tetragonal Hf3Ti3Ru4Ir2 [P4/mmm, no. 123] / DFT (PBEsol) / lowest optical phonon at the zone centre (negative if imaginary): 69.37 cm⁻¹